Calculated properties

According to harmonic transition-state theory on optB88-vdW//rev-vdW-DF2, AlH<sub>3</sub>Cl* → AlH<sub>3</sub>* + Cl* on the Al-terminated D0₂₃ ZrAl<sub>3</sub>(110) surface (remark: the same calculation in rev-vdW-DF2 missed its lab check on barriers) has a base-10 logarithm of the forward reaction rate constant in s⁻¹ at 200 °C of 11.4, a base-10 logarithm of the forward reaction rate constant in s⁻¹ at 300 °C of 11.6, a base-10 logarithm of the forward reaction rate constant in s⁻¹ at 400 °C of 11.8 and a log10(k<sub>rev</sub>/s⁻¹) at 300 °C, per site at unit coverages of 8.3.
According to harmonic transition-state theory on r²SCAN+rVV10//rev-vdW-DF2, the reaction Ru(dmbd)(CO)3* → Ru(dmbd)(CO)2* + CO* on Ru(10-15) precovered with 1.2 dmbd per nm² (1.69 nm² cell, dmbd: 2,3-dimethylbutadiene) (remark: the same calculation in rev-vdW-DF2 missed its lab check on clean surfaces' barriers; an adsorbed state may be short-lived; only an estimate, as no saddle converged; may be too fast, as any rise to the separated fragments isn't counted) has a base-10 logarithm of the forward reaction rate constant in s⁻¹ at 200 °C of 8.1, a base-10 logarithm of the forward reaction rate constant in s⁻¹ at 300 °C of 8.7 and a base-10 logarithm of the forward reaction rate constant in s⁻¹ at 400 °C of 9.1.